Computed values

1. Hf5In3 in P4/mmm, (110) surface, 8.7 Å film: DFT-PBEsol E_vac − EF 4.0 eV